{"formula": "the reaction Al(N(CH3)2)F* → AlF* + N(CH3)2* on Al/Rh-terminated RhAl(110)", "xc": "rev-vdW-DF2", "r(Al···N) of the scissile bond in the transition structure [Å]": 2.60, "abs(ν_imag) at the TS, rigid slab [1/cm]": 160, "net Bader charge on the adsorbate in the activated complex [e]": 0.33, "ZPE correction to Ea,fwd [eV]": -0.04}
{"formula": "pristine p(2×2)-reconstructed Si(100) with buckled dimers", "case": "N atom (in C8H24N4Ta; bonded to 2 C and Ta, and to Si of the surface) of reacted Ta(NMe2)5 (split into C6H18N3Ta (on Si) and 2 × C2H6N (on Si)), coverage 0.85 per nm²", "xc": "HSE06 ΔSCF on r2SCAN+rVV10 geometries", "remark": "not checked against measurements; other products may be lower", "core-level N 1s binding-energy shift (relative to N bonded to 2 C and Ta in gaseous Ta(NMe2)5, the mean over its unlike such atoms) [eV]": 1.22}
{"formula": "α-As2Te3", "sg": "C2/m, no. 12", "case": "molybdenum at the arsenic position, on the 4i site with 6 Te neighbours at a mean 2.87 Å", "xc": "r2SCAN+rVV10", "remark": "this charge state isn't settled", "nearest-neighbour Mo–Te distance, charge state +1 [Å]": 2.75, "displacement of Mo from the lattice site in charge state +1 [Å]": 0.16, "nearest-neighbour Mo–As distance, charge state -1 [Å]": 2.66, "displacement of Mo from the lattice site in charge state -1 [Å]": 0.58, "nearest-neighbour Mo–As distance, charge state -2 [Å]": 2.61, "displacement of Mo from the lattice site in charge state -2 [Å]": 0.65}
{"formula": "initially unpassivated RuAl(110) with oxygen adsorbed to an areal density of 23.9 atoms/nm²", "case": "reaction H2O(g) → O(surface) + H2(g), 1.00 nm² cell", "xc": "rev-vdW-DF2//r2SCAN+rVV10", "remark": "r2SCAN+rVV10 missed its lab check; a rebuilt layer, which a real surface needn't reach; r2SCAN+rVV10's magnetism here may be an artefact", "average ΔE of reaction over the coverage range from zero to the present coverage [eV]": -1.37}
{"formula": "a-InGaZnO4 cooled at a rate of 270 × 10¹² K/s", "case": "Zn atom (bonded to 5 O; 3.59 Å from the defect) at interstitial H (charge -1; as H on metal; nearest metals In at 1.8 Å, In at 2.8 Å, Zn at 3.1 Å, Ga at 3.1 Å and Zn at 3.3 Å)", "xc": "HSE06 on r2SCAN geometries", "remark": "such values missed their lab check; a learned potential made the glass; usually not the lowest form at this charge", "⁶⁷Zn quadrupole coupling constant (C_Q) [MHz]": 24.9}
{"formula": "solid Ti(C5H5)(C3H3N2)Cl2 (C3H3N2 has SMILES c1cn[n-]c1)", "case": "molecular crystal, space group Pbca, 8 formula units per primitive cell", "xc": "r2SCAN-D4//rev-vdW-DF2", "remark": "the same calculation in rev-vdW-DF2 missed its lab check on differences between like compounds", "electronic sublimation energy (no vibrational corrections) [kJ/mol]": 98.7, "approximate solid-to-gas enthalpy change at 298 K (static energy change − 2RT) [kJ/mol]": 93.7, "D4 dispersion contribution to the static sublimation energy [kJ/mol]": 52.3}
{"formula": "NH3 adsorbed on bare TiN(100)", "case": "coverage 0.86 per nm², intact", "xc": "r2SCAN+rVV10", "remark": "the program warned about an electronic state", "net charge of the adsorbed species by Bader partitioning [e]": 0.04, "adsorbate-induced work function change [eV]": -0.54}
{"formula": "polar o-HfO2 with 6.25% of the cations replaced by Y and 1.56% of the O sites left vacant as compensation", "case": "stress-free, one quasi-random Hf30Y2O63 cell, single domain, axis 1 the long one and 3 along the polarization as counted from fluorite", "xc": "r2SCAN+rVV10", "remark": "not checked against measurements", "elastic modulus C44 [GPa]": 92, "elastic modulus C55 [GPa]": 87, "elastic modulus C66 [GPa]": 125}
{"formula": "Si2N2O with an amorphous structure", "case": "reaction Si-O + HBr → Si-Br + H-O of one molecule with one Si-O bond, at one 1.63 Å bond picked as typical, with the attacked Si bonded to 2 O and 2 N, and the leaving O to 2 Si at an angle of 135° to the bond, with the molecule beside it, before it reacts", "xc": "r2SCAN+rVV10", "remark": "a learned potential made the glass", "Si–O distance for the scissile bond (attacked to departing atom) [Å]": 1.65, "Si···Br separation of the attacked centre and the guest molecule's Br [Å]": 2.25, "interatomic distance between the reacting molecule's Br and the migrating H [Å]": 1.44, "distance between the leaving O and the transferred H [Å]": 2.55}
{"formula": "short-circuited Ru(0001)/Hf0.5Zr0.5O2(111)/Ru(0001) capacitor with a polar Pca2_1 film", "case": "6 cation planes thick, ordered alloy, hcp Ru strained to fit the film, abrupt single-domain model, polarization counted from cubic fluorite, with Al in place of all the outermost cations and 1/2 O removed for each outermost cation at its top interface, polarized toward the top interface", "xc": "TASK on r2SCAN+rVV10 geometries", "remark": "the same calculation in HSE06 missed its lab check", "Φn (P pointing away from the interface) [eV]": 2.16, "Schottky barrier for electrons ΦBn (P toward the contact) [eV]": 2.16, "depth of the valence-band maximum below the electrode Fermi level (P away from the interface) [eV]": 3.19, "depth of the valence-band maximum below the electrode Fermi level (P toward the interface) [eV]": 3.19}
{"formula": "t-phase (P42/nmc) Hf0.5Zr0.5O2 with Gd and Ga dopants on 3.12% and 3.12% of the cation sites and compensating vacancies on 1.56% of the O sublattice", "case": "stress-free, one quasi-random Hf15Zr15GdGaO63 cell", "xc": "r2SCAN+rVV10", "remark": "this method missed its lab check", "energy above the polar orthorhombic phase (Pca2_1) [meV per formula unit]": 13.1}
{"formula": "amorphous TiO2 with 4.1 OH per nm²", "case": "reaction O-H* + Hf(MeCp)2Me(OMe) → O-Hf(MeCp)2Me* + MeOH (Hf(MeCp)2Me(OMe) = methoxo(methyl)bis(methylcyclopentadienyl)hafnium), 1.46 nm² cell", "xc": "HSE06-D3(BJ)//r2SCAN+rVV10", "remark": "not checked against measurements; one patch of a glass that a learned potential made", "E(adsorbed products) − E(separated reactants) [eV]": -1.69, "E(separated products) − E(separated reactants) [eV]": -1.50, "by-product desorption energy [eV]": 0.18}
{"formula": "amorphous indium gallium zinc oxide with an atomic ratio of In:Ga:Zn = 1:1:4", "case": "O atom (bonded to 1 Ga and 3 Zn at 1.91 to 2.07 Å), defect-free, quenched sample 1", "xc": "LAK on r2SCAN geometries", "remark": "such values missed their lab check; a learned potential made the glass", "¹⁷O QCC (C_Q) [MHz]": -1.29}
{"formula": "a shorted capacitor of polar (Pca21) Hf0.5Zr0.5O2 (001) between W(110) electrodes", "case": "8 cation planes thick, ordered alloy, bcc W strained to fit the film, abrupt single-domain model, polarization counted from cubic fluorite, with Ta in place of all the outermost cations and 1/2 O added for each outermost cation at its top interface, polarized toward the top interface", "xc": "PBEsol with a finer k-mesh on r2SCAN+rVV10 geometries", "remark": "the same calculation in HSE06 missed its lab check", "Φn (P pointing away from the interface) [eV]": 1.33, "Schottky barrier for electrons ΦBn (P toward the contact) [eV]": 0.99, "depth of the valence-band maximum below the electrode Fermi level (P away from the interface) [eV]": 2.71, "depth of the valence-band maximum below the electrode Fermi level (P toward the interface) [eV]": 3.05}
{"formula": "Al2SiO5 with an amorphous structure", "case": "reaction Si-O + H2O → Si-OH + H-O of one molecule with one Si-O bond, at one 1.66 Å bond picked as typical, with the attacked Si bonded to 4 O, and the leaving O to 1 Si and 2 Al at angles of 106° and 116° to the bond", "xc": "PBE0-D3(BJ) on r2SCAN+rVV10 geometries", "remark": "a learned potential made the glass; the attacked bond doesn't fully break", "calculated zone-center band gap of the reacted supercell [eV]": 6.53}
{"formula": "bare (0001) surface of α-Al2O3", "case": "ordered monolayer of the phosphonic acid C12H27O3P (R-PO(OH)2 → RPO3H* + H*, R = dodecyl, H* on a surface anion), 5.11 molecules per nm², 1 per cell", "xc": "optB88-vdW on rev-vdW-DF2 geometries", "remark": "not checked against measurements; protons moved, so the layer isn't quite the equation's product; includes a rearrangement of the surface", "monolayer formation energy per molecule from the uncoated substrate and the vapor (negative values favorable) [eV]": -4.87}